Computed values

DD-PBE0 on HSE06 geometries gives the (Sc(Ga) + Mn(Ga)) complex in GaN (charge -1, spin 5/2, about Cs symmetry, nucleus: Ga with 4 N at 1.90 to 1.96 Å, 3.18 Å from the atom with the most spin, mean of 2 alike) (remark: the isotropic part lacks core polarization) an A_iso(⁶⁹Ga) of 8.85 MHz and a ⁶⁹Ga anisotropic hyperfine parameter b (A∥ = a + 2b) of 0.56 MHz.

DD-PBE0 on HSE06 geometries gives Ge on Ga's site next to interstitial O in beta-Ga2O3 in C2/m (charge 0, spin 1/2, on the Ga site with 4 O at a mean 1.84 Å, about C1 symmetry, nucleus: Ga with 6 O at 1.94 to 2.10 Å, 2.9 Å from the atom with the most spin) (remark: this charge is never the stable one; the isotropic part lacks core polarization) an A_iso(⁶⁹Ga) of -24.8 MHz and a ⁶⁹Ga anisotropic hyperfine parameter b (A∥ = a + 2b) of -0.53 MHz.

r2SCAN on HSE06 geometries predicts that the (Va(As) + Si(Ga)) complex in GaAs (charge +1, spin 1/2, about Cs symmetry, nucleus: Ga with 4 As at 2.44 to 2.49 Å, 4.04 Å from the atom with the most spin, mean of 2 alike) (remark: this charge is never the stable one; the isotropic part lacks core polarization; in a test radical the isotropic part was over 25% off the all-electron value) has an A_iso(⁶⁹Ga) of 75.7 MHz and a ⁶⁹Ga anisotropic hyperfine parameter b (A∥ = a + 2b) of 8.67 MHz.

PBEsol on HSE06 geometries gives the (H(i) + Mg(Ga)) complex in GaP (charge -1, spin 1/2, about Cs symmetry, nucleus: Ga with 4 P at 2.34 to 2.37 Å and 1 H at 2.61 Å, 3.88 Å from the atom with the most spin, mean of 2 alike) (remark: this charge is never the stable one; the isotropic part lacks core polarization) an A_iso(⁶⁹Ga) of 138 MHz and a ⁶⁹Ga anisotropic hyperfine parameter b (A∥ = a + 2b) of 1.16 MHz.